DFT results

formula, symmetry, case, method, remark, energy of substitution [eV]
In7GaAs5Sb3, Pm, "Ge substituting for As (site 4 of 5), 1 in 10", r2SCAN meta-GGA, -, 1.21
rhombohedral Ge7Si5C2, "R3m, no. 160", "Sn replacing Ge (Sn_Ge) (site 7 of 7), 1 in every 21 substituted", GGA-PBEsol, -, 0.89
tetragonal InTe, -, "Bi replacing In (Bi_In) (4-fold site), 1 in every 16 substituted", DFT-LDA, doubtful: it includes the strain energy of another functional's geometry, 1.10
B8 AlP, -, "S replacing P (S_P), 1 in every 24 substituted", PET-MAD-S 1.6 (machine-learned potential), -, -1.49
cubic Laves phase HfCo2, -, "Ni replacing Co (Ni_Co), 1 in every 16 substituted", r2SCAN meta-GGA, -, 0.00
tetragonal Co3Ni, "I4/mmm, no. 139", "Zn replacing Co (Zn_Co) (site 2 of 2), 1 in every 24 substituted", GGA-PBEsol, -, -0.07
monoclinic Cd2Zn2SeTe3, "C2, no. 5", "S replacing Te (S_Te) (site 1 of 2), 1 in every 12 substituted", GGA-PBEsol, -, -0.40
monoclinic Zr2TiSnTe8, "P2/m, no. 10", "As replacing Te (As_Te) (next to 1 Sn, 1 Ti and 1 Zr), 1 in every 16 substituted", r²SCAN+SOC, doubtful: it includes the strain energy of another functional's geometry, 1.01
tetragonal Pt9Sn2Sb, "P4/mmm, no. 123", "Ir replacing Pt (Ir_Pt) (site 2 of 4), 1 in every 18 substituted", PET-OMat-S (machine-learned potential), -, 0.56
cubic ScCu4Al, "F-43m, no. 216", "Ga replacing Al (Ga_Al), 1 in every 4 substituted", MACE-MPA-0 (machine-learned potential), -, 0.11
trigonal Sn5Ge3Si4, "P3m1, no. 156", "O replacing Ge (O_Ge) (next to 3 Ge and 1 Sn), 1 in every 9 substituted", HSE06 hybrid DFT, doubtful: it includes the strain energy of another functional's geometry, 0.27
Cu2SnTe3, Cm, "I substituting for Te (next to 3 Cu and 1 Sn), 1 in 15", DFT-LDA, doubtful: it includes the strain energy of another functional's geometry, -0.25
monoclinic SnGe4, "C2/m, no. 12", "Al replacing Sn (Al_Sn), 1 in every 6 substituted", rSCAN, doubtful: it includes the strain energy of another functional's geometry, -0.47
Zr2Si, I4/mcm, "Mn substituting for Zr, 1 in 16", GGA-PBEsol, -, 1.85
triclinic In3GaP2Sb2, "P1, no. 1", "As replacing Sb (As_Sb) (site 2 of 2), 1 in every 8 substituted", PET-MAD-S 1.6 (machine-learned potential), -, -0.34
orthorhombic Ta5Al3, "Fmmm, no. 69", "Sn replacing Ta (Sn_Ta) (14-fold site), 1 in every 20 substituted", PET-OMat-S (machine-learned potential), -, 1.43
L12 Fe3Pt, "Pm-3m, no. 221", "Sn replacing Fe (Sn_Fe), 1 in every 24 substituted", r2SCAN meta-GGA, "doubtful: the cells may differ in a second way, such as a distortion that only some of them made, so their differences needn't come from the stated change", 0.01
monoclinic HfTi4NbN6, "Pm, no. 6", "Pb replacing Ti (Pb_Ti) (site 4 of 4), 1 in every 8 substituted", r²SCAN+SOC, doubtful: it includes the strain energy of another functional's geometry, 8.48
C11b Ti2Pd, -, "Au replacing Ti (Au_Ti), 1 in every 18 substituted", GGA-PBEsol, -, 0.37
Mg2Sc3Pt3, P63/mcm, "Ir substituting for Pt, 1 in 12", TM, doubtful: it includes the strain energy of another functional's geometry, 0.76
monoclinic Sc2Hf3NbN6, "C2/m, no. 12", "P replacing N (P_N) (site 1 of 2), 1 in every 18 substituted", HSE06 hybrid DFT, -, 3.42
cubic Ca6Sn2NS, "Fm-3m, no. 225", "Sr replacing Ca (Sr_Ca), 1 in every 18 substituted", GGA-PBEsol, -, 0.29
tetragonal Ni5GeSi, "P4/mmm, no. 123", "Bi replacing Ge (Bi_Ge), 1 in every 4 substituted", r²SCAN+SOC, doubtful: it includes the strain energy of another functional's geometry, 2.10
tetragonal Sc3Ni2Ga, "P4/mmm, no. 123", "Cu replacing Ni (Cu_Ni), 1 in every 8 substituted", MACE-MPA-0 (machine-learned potential), -, 0.43
tetragonal TiTaGe, "I4/mmm, no. 139", "Zr replacing Ta (Zr_Ta), 1 in every 10 substituted", MACE-MPA-0 (machine-learned potential), -, -0.12
LiNbO3, Pm, "Re substituting for Nb, 1 in 6", DFT-LDA, doubtful: it includes the strain energy of another functional's geometry, 4.41
Ga3Al3PSb5, Pmm2, "As substituting for Sb (site 4 of 5), 1 in 10", GGA-PBEsol, -, -0.44
tetragonal YMnPt6, "P4/mmm, no. 123", "Fe replacing Pt (Fe_Pt) (next to 8 Pt and 4 Y), 1 in every 24 substituted", GGA-PBEsol, -, 1.49
orthorhombic In3AlPAs3, "Pmm2, no. 25", "Hg replacing Al (Hg_Al), 1 in every 4 substituted", HSE06 hybrid DFT, doubtful: it includes the strain energy of another functional's geometry, 2.19
orthorhombic Ca5Ag2Al, "Fmmm, no. 69", "Si replacing Al (Si_Al), 1 in every 4 substituted", HSE06 hybrid DFT, -, -0.32
monoclinic InGaN2, "Cm, no. 8", "As replacing N (As_N) (site 8 of 8), 1 in every 16 substituted", r²SCAN+rVV10, -, 2.01
gamma-GaSe, -, "Al replacing Se (Al_Se) (site 2 of 2), 1 in every 14 substituted", r²SCAN+D3(BJ), -, 3.90